{"compound": "magnesium hexafluorostannate", "space_group": "P312, trigonal", "method": "PET-MAD-S 1.6 (machine-learned potential)", "wavenumber of the lowest-lying optical phonon at the Brillouin zone centre (negative if imaginary) [cm-1]": 136.2}
{"compound": "Rh3Zn2In", "space_group": "P4/mmm, tetragonal", "method": "SevenNet-0 (machine-learned potential)", "wavenumber of the lowest-lying optical phonon at the Brillouin zone centre (negative if imaginary) [cm-1]": 83.19}